A lithium–aluminum defect pair (Li(Ga)–Al(Ga)) in gallium nitride (charge -1, spin 1/2, about C1 symmetry, nucleus: N with 4 Ga at 1.95 to 1.96 Å, 2.99 Å from the atom with the most spin, the lower in isotropic coupling's size of 2 such) was studied in r2SCAN on HSE06 geometries, where its quadrupole coupling eQVzz/h of ¹⁴N equals 0.22 MHz and its net spin on the atom (in its Voronoi cell) equals 0.048 electrons.
Within r2SCAN on HSE06 geometries, a tantalum substitutional on aluminum (Ta(Al)) in aluminum nitride (charge +1, spin 1/2, about Cs symmetry, nucleus: N with 3 Al at 1.91 Å and 1 Ta at 2.08 Å, 2.08 Å from the atom with the most spin) is found to have a quadrupole coupling eQVzz/h of ¹⁴N of -0.49 MHz and a net spin on the atom (in its Voronoi cell) of 0.060 electrons.
Within DFT-HSE06, B on N's site next to Mg on B's site in h-BN (space group P63/mmc) (at the measured lattice, charge 0, spin 1/2, about C1 symmetry, nucleus: N with 3 B at 1.45 to 1.47 Å, 2.52 Å from the atom with the most spin) (remark: the sign means little, as η is near 1) is found to have a quadrupole coupling eQVzz/h of ¹⁴N of 0.29 MHz and a field-gradient asymmetry η of 0.90.
A nitrogen–nitrogen defect pair (N(O)–N(O)) in polar orthorhombic hafnium oxide (space group Pca2_1, no. 29) (charge +1, spin 1/2, on the O site with 3 Hf at a mean 2.10 Å and the O site with 3 Hf at a mean 2.10 Å, about C1 symmetry, nucleus: N with 1 N at 1.37 Å and 4 Hf at 2.17 to 2.90 Å, part of the defect, 1.37 Å from the atom with the most spin) was studied in DD-PBE0 on HSE06 geometries (remark: the electron may be partly the host's own; the sign means little, as η is near 1), where its quadrupole coupling eQVzz/h of ¹⁴N equals -3.52 MHz.
A nitrogen–nitrogen defect pair (N(O)–N(O)) in anatase (titanium dioxide) (charge -1, spin 1/2, about C1 symmetry, nucleus: N with 3 Ti at 1.96 to 2.05 Å, part of the defect and with the most spin) was studied in r2SCAN on HSE06 geometries (remark: this charge is never the stable one), where its quadrupole coupling eQVzz/h of ¹⁴N equals 5.42 MHz and its net spin on the atom (in its Voronoi cell) equals 0.740 electrons.
Within r2SCAN on HSE06 geometries, a nitrogen–boron defect pair (N(O)–B(Si)) in sinoite (disilicon dinitride oxide) (charge -1, spin 1/2, about C1 symmetry, nucleus: N with 3 Si at 1.71 to 1.74 Å, 2.72 Å from the atom with the most spin) is found to have a quadrupole coupling eQVzz/h of ¹⁴N of -2.00 MHz and a net spin on the atom (in its Voronoi cell) of 0.040 electrons.
Within r2SCAN on HSE06 geometries, a sulfur–nitrogen defect pair (S(O)–N(O)) in zinc oxide (charge +2, spin 1/2, about C1 symmetry, nucleus: N with 1 S at 1.67 Å and 3 Zn at 2.05 to 2.09 Å, part of the defect and with the most spin) is found to have a quadrupole coupling eQVzz/h of ¹⁴N of -4.65 MHz and a net spin on the atom (in its Voronoi cell) of 0.388 electrons.